Computed values

When MnBi (manganese bismuth) (P6<sub>3</sub>/mmc) (-2.25% biaxial strain in the (11-20) plane, other dimensions held) is calculated with PBE (remark: doubtful), the energy relative to the unstrained cell is 8.566 meV/atom and the mean in-plane stress, positive in tension is -2.856 GPa.